crystal, symmetry, case, theory, remark, effective mass of electrons [m_e]
K3Na2AuO2Te, "P-4m2, tetragonal", under biaxial strain of +1% in the (001) plane, DFT-LDA, -, 1.05
KTlO, "C2/m, monoclinic", "uniaxial [100] strain of +1.6%, laterally clamped", GGA-PBEsol, -, 0.39
B5PAs3Sb, "R3m, rhombohedral", "biaxially strained by +1% in the (0001) plane, cell otherwise fixed", r²SCAN+D3(BJ), -, 0.32
TlCaSbCl6, "P312, trigonal", at the lattice parameters of CsCaSbCl6, TASK, doubtful, 2.04